Computed values

Compound; Symmetry; Case; Theory; Remark; Result
aqueous Si-Ge scission with HF as the etching species (SiH₃-GeH₃ cluster for SiGe); -; extra explicit waters: 3, etchant: 1 M, mechanism: associative, path: alternative to the lowest found; ωB97M-V/SMD//B3LYP-D4; "this method missed its lab check; rough, as a constrained structure stands in for a saddle; ωB97M-V's barriers for Ge and SiGe are far above those from measured etch rates"; Gibbs energy barrier at 25 °C (largest rise from the reactants or any minimum reached first) 88.2 kJ/mol
V_O in an W(110)/a-Al₂O₃/W(110) stack with 6.2 extra O atoms per nm²; -; interface 2, 1.4 Å from the electrode's outermost plane, site bonded to 1 Al and 3 W, 8.8×10¹³ /cm²; r2SCAN meta-GGA; one site in one model; "number of Bader electrons that the electrode gains from the defect 1.12; shortest distance across the vacancy, W-W 2.58 Å"
adsorbed CHCNC on Ru(10-15); -; -; rev-vdW-DF2; -; "shortest bond from adsorbate C to surface Ru 2.00 Å; shortest bond from adsorbate N to surface Ru 2.14 Å; longest C-N bond length within the adsorbate 1.43 Å; C-C bond length within the adsorbate 1.45 Å; C-H bond length within the adsorbate 1.10 Å"
MgO; -; manganese atom occupying a magnesium lattice site, +2 charge state with 3 unpaired e⁻, excluding scattering by free carriers; HSE06 (partly with r2SCAN force constants) + T-matrix and Boltzmann transport; "the same calculation in r2SCAN missed its lab check on dopants that give free carriers; the defect's scattering is probably a little low; leaves out scattering by the defect's spin or reorientation"; "threshold defect concentration (lowering the lattice thermal conductivity at 300 K by 10%) 4.9e+19 cm⁻³; threshold defect concentration (lowering the lattice thermal conductivity at 300 K by 50%) 9.2e+20 cm⁻³"
reactant complex (RC) for WCl₅ + Si(CH₃)(OSiH₃)₃ → W(CH₃)Cl₄ + SiCl(OSiH₃)₃ in the gas phase; -; "doublet; second reactant: a molecular model of a methyl; surface modeled: a low-k organosilicate"; PBE0-D3(BJ)//ωB97X-D3(BJ); "not checked against measurements; strong spin-orbit coupling is left out"; enthalpy at 298 K relative to the separated reactants -48.1 kJ/mol
InGaZnO₄ (amorphous); -; "O atom (bonded to 2 Ga and 1 Zn; 2.73 Å from the defect) at interstitial H (charge -1; as H on metal; nearest metals In at 1.9 Å, In at 1.9 Å, Ga at 2.8 Å, Ga at 2.8 Å and Zn at 3.2 Å)"; r2SCAN meta-GGA; "such values missed their lab check; a learned potential made the glass; usually not the lowest form at this charge; includes a lasting rearrangement of the glass"; "quadrupole coupling C_Q of ¹⁷O 5.00 MHz; field-gradient asymmetry η 0.57"
cyclo-C(CH₂CH₃)CH₂CH₂CH₂CH₂CH_ads at the Mo(110) surface; -; -; detailed balance with unit sticking on optB88-vdW//rev-vdW-DF2; the same calculation in rev-vdW-DF2 missed its lab check on binding energies; "log10 of the desorption rate constant in s⁻¹ (200 °C) 1.7; log10 of the desorption rate constant in s⁻¹ (300 °C) 4.7; log10 of the desorption rate constant in s⁻¹ (400 °C) 6.7"
OSiMe3/OH-terminated a-SiO₂ (2.1 and 2.1 groups/nm², respectively); -; band of the O-H stretch of hydrogen-bonded OH bonded to Si (one mode per cell), cell area 1.5 nm²; DFT (PBEsol); "not checked against measurements; one small patch, and a learned potential made the glass"; infrared intensity (per cell, field normal to the surface) 31 km/mol
an isolated pair of neutral Mo and Te atoms; -; lowest electronic state found, classical scattering by the repulsive part of the potential, by centre-of-mass energy; scalar-relativistic MP2; not checked against measurements; "momentum-transfer cross section (at 100 eV) 5.52 Å²; momentum-transfer cross section (at 300 eV) 3.49 Å²; momentum-transfer cross section (at 1000 eV) 1.91 Å²; momentum-transfer cross section (at 3000 eV) 1.04 Å²"
free-standing wurtzite (P6_3mc) ZnO(10-10) slab with 2 cation layers; -; adsorbate-free; r2SCAN+rVV10; "this method missed its lab check; the film left that phase as it relaxed, and what it became depends on the search"; change from the bulk in the spacing between cation layers 1 and 2 (counted from the surface, mean of both faces) -5.4 %
gas-phase dissociation Ta(O)Me2 → Ta(O)Me + CH3; -; -; CCSD(T)//ωB97X-D3(BJ); not checked against measurements; bond dissociation energy at 0 K 3.28 eV
tetragonal Mo₂N; #141; suspended 0.57 nm diameter [100]-oriented nanowire, periodic Mo₆N₃ cell of 9 atoms, current parallel to the wire, at 300 K; RPBE on rescaled r2SCAN geometries; "not checked against measurements; partly reconstructed from the ideal cut; gapped, so only thermal carriers conduct and the value is very unsure"; "ballistic conductance 0.0697 G₀; ballistic conductance per cross-sectional area 0.0210 ×10¹⁵ S/m²; ratio to the bulk's ballistic conductance per area 0.0228; ratio to the bulk's conductivity (at the same constant relaxation time) 0.0068"
GaN (0001) growth surface, 2×2, with N adatoms and H surface coverage; -; reaction GaCH3(g) → GaCH3* (adsorption of a growth species), 1.05 nm² surface cell; r2SCAN+rVV10; "not checked against measurements; a bond of the slab itself opens"; adsorption energy (negative if bound) -2.53 eV
3C-SiC; #216; bismuth atom occupying a carbon lattice site, defects of charge +1, ignoring scattering from mobile carriers; PBEsol (partly with r2SCAN force constants) + T-matrix and Boltzmann transport; "the same calculation in r2SCAN missed its lab check on dopants that give free carriers; the defect's scattering is probably a little low"; "threshold defect concentration (lowering the lattice thermal conductivity at 300 K by 10%) 2e+18 cm⁻³; threshold defect concentration (lowering the lattice thermal conductivity at 300 K by 50%) 3.2e+19 cm⁻³"
In-Zn-O in the amorphous phase (In:Zn at. ratio 1:1); -; O atom (bonded to 1 In and 3 Zn at 1.95 to 2.13 Å), non-defective cell, melt-quench realization 4; r2SCAN meta-GGA; "such values missed their lab check; a learned potential made the glass; the sign means little, as η is near 1"; "quadrupole coupling C_Q of ¹⁷O -2.75 MHz; field-gradient asymmetry η 0.95"
reaction Ir(C2H4)2(Cp)* + O* → Ir(C2H4)2* + cyclo[CH(O)CHCHCHCH]* on Ir(111); -; -; optB88-vdW//rev-vdW-DF2; this method puts whole depositions too far uphill; reaction energy (each species adsorbed separately) -2.18 eV
dimerized Si(100)-(2×1) surface saturated with one H atom per dimer atom; -; (dimethylamino)trimethylsilane adsorbed, 1.18 nm² supercell, gas pressure 10 Pa; transition-state theory on rev-vdW-DF2//r2SCAN+rVV10; not checked against measurements; log10 of the equilibrium fractional coverage by the intact molecule, ignoring reactions (250 °C) -9.2
cubic SiGe; #216; Ge primary knock-on atom (PKA), PKA bonded to 4 Si, 144-atom supercell, T = 0 K, recoil about 3° off [110] and 33° from the direction to a bonded neighbor, impact parameter 0.2 Å with the Ge atom 3.9 Å ahead; r2SCAN molecular dynamics; "not checked against measurements; the damage is inferred, as a replacement chain ran right across the periodic cell"; "threshold displacement energy (for any lasting damage) 26.0 eV; threshold displacement energy (for a Frenkel pair, not necessarily of the struck atom) 26.0 eV"
a-Si₃N₄ with 4.3 NH₂/nm² and 4.3 NH/nm²; -; "reaction [C11H19O2]* + HfCp(NMe2)3 → NMe2* + [C11H19O2]Hf(C5H5)(NMe2)2 (HfCp(NMe2)3 = (cyclopentadienyl)tris(dimethylamido)hafnium) at a full inhibitor layer of 2,2,6,6-tetramethyl-3,5-heptanedione (enol) (bound by Hthd + NH2* → C11H19O2* + NH3; 1.7 per nm²), less one molecule per cell,, 1.16 nm² supercell, gas pressure 10 Pa"; transition-state theory on ωB97M-V//r2SCAN+rVV10; "not checked against measurements; from a constrained structure, not a true saddle; its edge-sharing tetrahedra may be unusually reactive; one patch of a glass that a learned potential made; the reference layer relaxed to a lower form; the slab has a lower form; with estimated vibrations"; log10 of the rate constant of the reaction from the adsorbed state in s⁻¹ (250 °C) -40.5
O3 adsorbed on bare bixbyite Y2O3(111); -; coverage 0.52 per nm², intact; r2SCAN+rVV10; the gap nearly closes, so it's sensitive to the cell and method; "net Bader charge on the adsorbate -0.87 e; vacuum level shift on adsorption 0.18 eV; magnitude of the adsorbate's Hirshfeld spin moment 0.95 μB"
COH on the Si/Ti-terminated (0001) surface of Ti₅Si₃; -; -; optB88-vdW//rev-vdW-DF2; "the same calculation in rev-vdW-DF2 missed its lab check; the program warned about an electronic state"; formation energy (against CH4(g), H2O(g) and H2(g)) 0.85 eV
neutral Ne atom interacting with a neutral K atom in vacuum; -; lowest-lying state found, measured from the free-atom dissociation limit; scalar-relativistic Hartree-Fock; not checked against measurements; "interaction energy (2.6 Å apart) 0.203 eV; interaction energy (2.8 Å apart) 0.141 eV; interaction energy (3 Å apart) 0.107 eV"
gaseous VCl3I; -; name: trichloroiodovanadium; r2SCAN-D4//ωB97X-D3(BJ); "not checked against measurements; the double hybrid and the other functionals disagree"; vertical ionization energy 8.50 eV
amorphous In-Ga-Zn oxide (In:Ga:Zn = 1:1:4); -; O atom (bonded to 4 Zn at 1.92 to 2.01 Å), defect-free, quenched sample 2; LAK on r2SCAN geometries; "such values missed their lab check; a learned potential made the glass"; quadrupole coupling C_Q of ¹⁷O 2.85 MHz